Computed values

## ZrNiSi (Imm2), (100) slab, thickness t = 7.8 Å
r2SCAN results
surface energy: 2.35 J/m2

## LaCuIn2 (Cmcm), (001) surface, 10.9 Å film
HSE06 results
remark: doubtful: it includes the strain energy of another functional's geometry
surface energy: 1.05 J/m2

## Zr₄Ag (I4/mmm), (101) slab, thickness t = 9.4 Å
HISS results
remark: doubtful: it includes the strain energy of another functional's geometry
surface energy: 1.84 J/m2

## Rb2NiCl5 (I4mm), (100) surface, 17.6 Å film
HSE06 results
surface energy: 0.11 J/m2